First-principles data

Formula; Symmetry; System; Method; Electron affinity (EA) [eV]
Sn2BiSbTe5; Cm; (010) surface, 12.4 Å film; PBEsol; 4.08